{"compound": "bare Pt(111)", "system": "reaction Ru(PhEt)(Et-chd) → C16H21Ru* + H* (by C-H scission; Ru(PhEt)(Et-chd) = (1-ethyl-1,4-cyclohexadiene)(ethylbenzene)ruthenium), 1.07 nm² cell", "method": "optB88-vdW//r2SCAN+rVV10", "remark": "r2SCAN+rVV10 missed its lab check on barriers; crowded by its periodic images; its electronic state is in doubt; the adsorbed molecule has a nearly broken bond", "activation barrier (from the adsorbed state) [eV]": 0.99}
{"compound": "Sn at the [1-100](11-21) STGB in hcp Ru (tilt axis [1-100], boundary plane (11-21))", "system": "solute coverage of one atom per 0.84 nm²", "method": "RPBE", "remark": "only its sign in r2SCAN was checked against measurements", "Rice-Wang change in the work of separation per solute atom (negative if embrittling) (solute left where the cleavage finds it) [eV]": -2.42}
{"compound": "indium zinc oxide (amorphous, 1 In per 3 Zn)", "system": "O atom (neighbours Zn at 2.02 Å (which has 4 O), Zn at 2.03 Å (4 O), Zn at 2.08 Å (4 O), In at 2.17 Å (6 O)), non-defective cell, melt-quench realization 4, spectrum broadened by 1 eV, photon energies calibrated using the experimental ZnO peak", "method": "r2SCAN with a full core hole", "remark": "such values missed their lab check; a learned potential made the glass", "onset of the O K-edge absorption (where the cross-section reaches 0.25 Mb) [eV]": 531.94, "centroid of the O K-edge absorption (over 528 to 548 eV) [eV]": 538.34, "peak energy of the O K-edge absorption (1st of 3 peaks) [eV]": 534.2, "peak energy of the O K-edge absorption (2nd of 3 peaks) [eV]": 537.9, "peak energy of the O K-edge absorption (3rd of 3 peaks) [eV]": 545.5}
{"compound": "the gas-phase reaction Ir(iPr-amd)(CO)2 + H2 → IrH(CO)2 + HiPr-amd", "system": "iPr-amd: N,N'-diisopropylacetamidinato", "method": "ωB97M-V//PBE0-D3(BJ)", "remark": "not checked against measurements; the saddle lies below the separated products; oxidative addition wasn't searched", "activation enthalpy at 298 K (one step, from separated reactants) [kJ/mol]": 95.5, "Gibbs energy of activation at 298 K and 1 bar (one step, from separated reactants) [kJ/mol]": 136, "Gibbs energy of activation at 500 K and 1 bar (one step, from separated reactants) [kJ/mol]": 164, "Gibbs energy of activation at 700 K and 1 bar (one step, from separated reactants) [kJ/mol]": 192}
{"compound": "β-zirconium monosilicide", "space_group": "Cmcm", "system": "grain-boundary-free, perfectly rough surfaces (p = 0), orientationally averaged", "method": "r2SCAN with spin–orbit coupling + a Boltzmann size-effect model", "remark": "not checked against measurements; its bulk resistivity comes from a calculation that missed its lab check", "thin-film resistivity at 295 K (5 nm thick) [μΩ cm]": 36.0, "thin-film resistivity at 295 K (10 nm thick) [μΩ cm]": 25.4, "thin-film resistivity at 295 K (20 nm thick) [μΩ cm]": 19.5, "thin-film resistivity at 295 K (50 nm thick) [μΩ cm]": 15.7}
{"compound": "amorphous HfO2 between Pt(111) electrodes", "system": "Pt atom (bonded to 12 Pt at 2.74 to 2.83 Å; 4.6 Å into the electrode from the electrode's outer plane) in a stack", "method": "LAK ΔSCF on r2SCAN geometries", "remark": "atoms' shifts narrowly missed their lab check; one small model of the interface; the stack has a lower, rebuilt form", "core-level Pt 4f binding-energy shift (relative to the mean line inside the electrode) [eV]": 0.01}
{"compound": "gas-phase dissociation SiH2(tBu)⁺ → SiH2 + tBu⁺", "method": "ωB97M-V//ωB97X-D3(BJ)", "remark": "not checked against measurements", "dissociation energy at 0 K [eV]": 2.11}
{"compound": "monoclinic hafnia", "system": "Si atom occupying a Hf lattice site, q = 0", "method": "DFT (r2SCAN)", "Bader charge of O (one atom 1.6 Å from the defect's centre) [e]": -1.47, "Bader charge of O (mean over 3 atoms 1.7 Å from the defect's centre) [e]": -1.49, "Bader charge of O (one atom 2.7 Å from the defect's centre) [e]": -1.30, "Bader charge of O (one atom 2.8 Å from the defect's centre) [e]": -1.31, "Bader charge of O (one atom 2.9 Å from the defect's centre) [e]": -1.29, "Bader charge of Hf (one atom 3.0 Å from the defect's centre) [e]": 2.65}
{"compound": "isolated system of one neutral boron atom and one neutral nitrogen atom", "system": "for the lowest-energy unrestricted determinant found", "method": "scalar-relativistic r2SCAN", "expectation value of S² (0.6 Å apart)": 2.00, "expectation value of S² (0.7 Å apart)": 2.00, "expectation value of S² (0.8 Å apart)": 2.00, "expectation value of S² (0.9 Å apart)": 0.96, "expectation value of S² (1 Å apart)": 0.85, "expectation value of S² (1.1 Å apart)": 0.78}
{"compound": "gaseous Cr(PF3)2⁻", "system": "anion of: bis(trifluorophosphine)chromium", "method": "ωB97M-V//ωB97X-D3(BJ)", "ground-state spin multiplicity": 6}
{"compound": "an interstitial O2 molecule in amorphous In-Ga oxide (In:Ga = 3:1)", "system": "at a site beside a void where it rests at charge 0 as a triplet O2 molecule, with O bonded to no metal, and O bonded to no metal", "method": "DD-PBE0", "remark": "a learned potential made the glass; not checked against measurements, and a related check on crystals missed; one site in one model", "effective correlation energy U [eV]": 0.53}
{"compound": "amorphous In-Ga-Zn oxide (In:Ga:Zn = 4:2:3)", "system": "O atom (bonded to 1 In, 1 Ga and 2 Zn at 1.96 to 2.13 Å), defect-free, quenched sample 6", "method": "r2SCAN with semicore states", "remark": "such values missed their lab check; a learned potential made the glass", "quadrupole coupling C_Q of ¹⁷O [MHz]": 1.88}
{"compound": "the reaction Ru(acac)(CO)2* → Ru(acac)(CO)* + CO* on Al-terminated RuAl(100)", "system": "acac: acetylacetonate", "method": "RPBE//rev-vdW-DF2", "remark": "this method puts whole depositions too far uphill", "reaction energy (each species adsorbed separately) [eV]": 0.94}
{"compound": "a-Al₂O₃ slab with 7.2 surface OH per nm²", "system": "W(CO)6 adsorbed on a full inhibitor layer of aniline (bound by aniline + OH* → C6H6N* + H2O; 4.5 per nm²), less one molecule per cell,, in-plane cell area 1.11 nm²", "method": "r2SCAN+rVV10", "remark": "not checked against measurements; one patch of a glass that a learned potential made; the slab has a lower form", "molecular adsorption energy (negative if bound) [eV]": -0.48}
{"compound": "anatase-type TiO₂ containing 1 oxygen vacancy and 2 Ti-site La for every 8 formula units", "system": "lowest-energy arrangement identified, zero stress, space group P1, ideal anatase setting with a ≤ b, monodomain, clamped (constant-strain) response at 0 K", "method": "r2SCAN+rVV10 with PBEsol's Born charges and ε∞", "remark": "this method missed its lab check; the anatase cell is probably only metastable; the anatase cell is partly reconstructed", "permittivity between fields of ±1 MV/cm (along a)": 25.9, "polarization induced by 1 MV/cm (along a, in the stiffer sense) [μC/cm²]": 2.18, "energy density stored at 1 MV/cm (along a, in the stiffer sense) [J/cm³]": 1.09, "polarization induced by 1 MV/cm (along a, in the softer sense) [μC/cm²]": 2.22, "energy density stored at 1 MV/cm (along a, in the softer sense) [J/cm³]": 1.11}
{"compound": "the aqueous cleavage of the Si-N bond of Si(OSi(OH)3)(OH)2-NHSiH3 (a cluster model of nitride with silica on it) by water", "system": "3 further explicit waters, in pure water, associative path", "method": "ωB97M-V/SMD//B3LYP-D4", "remark": "this method missed its lab check; ωB97M-V's Si-N barriers are far below those from measured etch rates", "gas-phase electronic part of the Gibbs energy barrier at 25 °C [kJ/mol]": 1.4, "continuum solvation part of the Gibbs energy barrier at 25 °C [kJ/mol]": 3.5, "zero-point part of the Gibbs energy barrier at 25 °C [kJ/mol]": 16.8, "thermal enthalpy part of the Gibbs energy barrier at 25 °C [kJ/mol]": -5.4, "entropic (-TΔS) part of the Gibbs energy barrier at 25 °C [kJ/mol]": 58.0}